Simulation summary

Task: estimate the ωB97M-V/SMD//B3LYP-D4 result for the intermediate in the aqueous cleavage of the Ti-N bond of TiF3-NH2 (a cluster model of the oxidised surface of a nitride of Ti) by HF (3 further explicit waters, etchant at 1 mol/L, a path on which the metal first binds the new group; at this point: with the bond whole and a new group other than water on the metal).
Answer: bond order (Wiberg) of the Ti–N linkage to the departing fragment 0.36, net atomic charge of the titanium centre from intrinsic atomic orbitals 1.66 e, IAO-derived partial atomic charge on the N being displaced -0.79 e and Ti-O Wiberg bond order (new bond) 0.36